First-principles data

Compound  System  Theory  Remark  Average QTAIM (Bader) charge of the interlayer F atoms [e]  Smallest distance between an fluorine atom and any silicon atom [Å]  Smallest distance between an fluorine atom and any zirconium atom [Å]
C49 ZrSi$_{2}$(001)/F/C49 ZrSi$_{2}$(001) junction with 7.3 F atoms/nm²  bottom-to-top order, close-packed directions parallel  r²SCAN  an idealized interface; a lower structure may exist  -0.81  3.06  2.13